First-principles data

## the reaction Ti(C6H6)2(g) + 2 SiH3N(CH3)2(g) → TiSi2(s) + C6H6(g) + 2 CH3NCH2(g) + 3 C2H2(g) + 4 H2(g)
ωB97M-V with measured sublimation enthalpies and rev-vdW-DF2's formation energy of the solid results
remark: this method missed its lab check
reaction enthalpy at 298 K: 6.55 eV